r²SCAN predicts that LiBiHfTiO6 [F-43m] (at 6 GPa) has a lattice constant a of 7.839 Å, a density of 7.422 g/cm³, a mean distance to the nearest neighbour of 2.092 Å, a shortest distance from Hf to its first shell of neighbours of 2.010 Å, a longest distance from Hf to its first shell of neighbours of 2.010 Å and a change in volume of -2.913 %.
PBE+D3(BJ) predicts that TaSnSe4 [P-3m1] (+3% biaxial strain in the (0001) plane) has a lattice constant a of 3.759 Å, a lattice constant c of 11.91 Å, a density of 7.013 g/cm³, a mean distance to the nearest neighbour of 2.682 Å, a shortest distance from Ta to its first shell of neighbours of 2.655 Å and a longest distance from Ta to its first shell of neighbours of 2.655 Å.
PBE predicts that the barium titanium tin oxide Ba2TiSnO6 [P4/mmm] (+1% biaxial strain in the (001) plane) has a lattice constant a of 4.160 Å, a lattice constant c of 8.143 Å, a density of 6.329 g/cm³, a mean distance to the nearest neighbour of 2.200 Å, a shortest distance from Ti to its first shell of neighbours of 1.956 Å and a longest distance from Ti to its first shell of neighbours of 2.080 Å.
PBEsol gives WZ InAs (+0.5% biaxial strain in the (11-20) plane) a lattice constant a of 4.310 Å, a lattice constant c of 7.098 Å, a density of 5.545 g/cm³, a mean distance to the nearest neighbour of 2.639 Å, a shortest distance from As to its first shell of neighbours of 2.639 Å and a longest distance from As to its first shell of neighbours of 2.652 Å. In experiments on unstrained InAs (cubic, F-43m), the density is 5.67 g/cm³ (298 K). In experiments on unstrained InAs (wurtzite, P63mc), a = 4.274 Å.
PBEsol predicts that the indium copper oxide In3Cu5O4 [Cm] has a lattice constant a of 5.898 Å, a lattice constant b of 6.163 Å, a lattice constant c of 10.23 Å, a density of 6.486 g/cm³, a mean distance to the nearest neighbour of 1.912 Å and a β of the conventional cell of 90.84 °.
PBE gives the silver copper chloride AgCuCl2 [P3m1] (at 4 GPa) a lattice constant a of 3.703 Å, a lattice constant c of 7.051 Å, a density of 4.806 g/cm³, a mean distance to the nearest neighbour of 2.306 Å, a shortest distance from Cu to its first shell of neighbours of 2.223 Å and a longest distance from Cu to its first shell of neighbours of 2.322 Å.
PBEsol gives As2 Ga4 N1 P1 [C2] a lattice constant a of 7.538 Å, a lattice constant b of 10.46 Å, a lattice constant c of 5.331 Å, a density of 5.292 g/cm³ and a mean distance to the nearest neighbour of 2.152 Å.
PBE predicts that Li2TiMoO6 [P4/mmm] (at 10 GPa) has a lattice constant a of 3.790 Å, a lattice constant c of 7.596 Å, a density of 3.861 g/cm³, a mean distance to the nearest neighbour of 1.962 Å, a shortest distance from Li to its first shell of neighbours of 2.282 Å and a longest distance from Li to its first shell of neighbours of 2.282 Å.
PBE+U predicts that Ba3BVO7 [P63mc] has a lattice constant a of 5.603 Å and a lattice constant c of 15.29 Å.
PBEsol predicts that Sn2SiGeO8 [Immm] has a lattice constant a of 6.019 Å, a lattice constant b of 6.367 Å, a lattice constant c of 6.491 Å, a density of 6.223 g/cm³, a mean distance to the nearest neighbour of 1.863 Å and a shortest distance from O to its first shell of neighbours of 1.811 Å.
PBE+U gives the strontium nickel indium oxide Sr2NiIn2O6 [Cmce] a lattice constant a of 5.299 Å, a lattice constant b of 21.85 Å and a lattice constant c of 5.671 Å.
PBEsol predicts that ordered Ga0.5Al1.5O3 [R3] has a lattice constant a of 4.832 Å, a lattice constant c of 13.12 Å, a density of 4.631 g/cm³, a mean distance to the nearest neighbour of 1.873 Å, a shortest distance from Ga to its first shell of neighbours of 1.910 Å and a longest distance from Ga to its first shell of neighbours of 2.094 Å.
rev-vdW-DF2 predicts that MoSbF [P-6m2] has a lattice constant a of 3.141 Å, a lattice constant c of 13.04 Å, a density of 7.055 g/cm³ and a mean distance to the nearest neighbour of 2.536 Å.
PBE predicts that Co5AgCu2 [Pm] (+1.6% biaxial strain in the (100) plane) has a lattice constant a of 5.100 Å, a lattice constant b of 4.217 Å, a lattice constant c of 5.284 Å, a density of 8.955 g/cm³, a mean distance to the nearest neighbour of 2.490 Å and a shortest distance from Ag to its first shell of neighbours of 2.547 Å.
PBE gives N2 Si1 Zn1 [P3m1] (+3% biaxial strain in the (11-20) plane) a lattice constant a of 3.130 Å, a lattice constant c of 5.429 Å, a density of 4.481 g/cm³, a mean distance to the nearest neighbour of 1.803 Å, a shortest distance from Zn to its first shell of neighbours of 1.971 Å and a longest distance from Zn to its first shell of neighbours of 2.235 Å.
r²SCAN predicts that the potassium mercury chloride KHgCl3 [Pm-3m] (at 0.5 GPa) has a lattice constant a of 5.251 Å, a density of 3.969 g/cm³, a mean distance to the nearest neighbour of 2.843 Å, a shortest distance from Cl to its first shell of neighbours of 2.625 Å, a longest distance from Cl to its first shell of neighbours of 2.625 Å and a change in volume of -1.389 %.
r²SCAN gives Al1 In1 P1 Sb1 [R3m] (+1% biaxial strain in the (0001) plane) a lattice constant a of 4.319 Å, a lattice constant c of 20.72 Å, a density of 4.383 g/cm³, a mean distance to the nearest neighbour of 2.499 Å, a shortest distance from P to its first shell of neighbours of 2.360 Å and a longest distance from P to its first shell of neighbours of 2.619 Å.
PBEsol gives Zr4CP4 [I4/mmm] a lattice constant a of 4.586 Å, a lattice constant c of 20.18 Å, a density of 3.920 g/cm³ and a mean distance to the nearest neighbour of 2.438 Å.
PBE+D3(BJ) predicts that Al1 B3 Ga2 N6 [Amm2] (at 6 GPa) has a lattice constant a of 5.895 Å, a lattice constant b of 2.748 Å, a lattice constant c of 15.14 Å, a density of 3.831 g/cm³, a mean distance to the nearest neighbour of 1.557 Å and a shortest distance from Al to its first shell of neighbours of 1.695 Å.
LDA gives MgSc4CdAl2 intermetallic [R-3m] (-1% biaxial strain in the (10-10) plane) a lattice constant a of 4.801 Å, a lattice constant c of 23.27 Å, a density of 4.007 g/cm³, a mean distance to the nearest neighbour of 2.892 Å, a shortest distance from Cd to its first shell of neighbours of 2.883 Å and a longest distance from Cd to its first shell of neighbours of 2.927 Å.
PBE+D3(BJ) gives As3 I3 P2 Ti2 [Cm] a lattice constant a of 6.900 Å, a lattice constant b of 11.10 Å, a lattice constant c of 6.644 Å, a density of 5.215 g/cm³, a mean distance to the nearest neighbour of 2.443 Å and a β of the conventional cell of 107.3 °.
PBE gives CoPtPdMn intermetallic [Pmmm] (-2.4% uniaxial strain along [010]) a lattice constant a of 3.778 Å, a lattice constant b of 3.751 Å, a lattice constant c of 3.905 Å, a density of 12.47 g/cm³, a mean distance to the nearest neighbour of 2.662 Å and a shortest distance from Co to its first shell of neighbours of 2.662 Å.
PBEsol predicts that the lead zirconium tin oxide Pb2ZrSnO6 [P4mm] has a lattice constant a of 4.121 Å, a lattice constant c of 8.294 Å, a density of 8.493 g/cm³ and a mean distance to the nearest neighbour of 2.141 Å.
PBE predicts that ordered Zr0.5Ti0.5O2 [Cmmm] has a lattice constant a of 6.705 Å, a lattice constant b of 6.776 Å, a lattice constant c of 3.131 Å, a density of 4.741 g/cm³ and a mean distance to the nearest neighbour of 2.004 Å. Experimentally, Zr0.5Ti0.5O2 (orthorhombic, Pbcn) has a density of 5.06 g/cm³.